Calculated properties

formula, space group, theory, remark, result
monoclinic SnReS4, "P2/m, No. 10", rev-vdW-DF2, -, density 5.972 g/cm³; mean distance to the nearest neighbour 2.426 Å; lattice constant a 5.425 Å; lattice constant b 3.386 Å; lattice constant c 6.568 Å; β of the conventional cell 93.21 °
hexagonal Zr3Si3N8, "P-6, No. 174", DFT (PBEsol), doubtful, density 4.133 g/cm³